Computed values

Within rev-vdW-DF2, a mercury substitutional on gallium (Hg(Ga)) in CrGaS₂Br₂ (space group #25) (25% Hg) is found to have a net spin moment of the cell of 11 μB and a largest spin moment on one atom of 2.752 μB.